## Y3Ir3Si2 [Pnma]
r²SCAN results
mean Bader basin volume (Y): 15.0 Å³
mean Bader basin volume (Ir): 27.4 Å³
mean Bader basin volume (Si): 13.3 Å³

## Ti2 Zn3 Zr1 [P4/mmm]
r²SCAN results
formation energy: -0.26 eV per atom

## Ca6 Mn1 P5 [P63/mcm]
r2SCAN+rVV10 results
site moments (Mn): 3.31 μB

## Al1 Ni2 Sc2 [C2/c]
r²SCAN results
volume: 16.0 Å³ per atom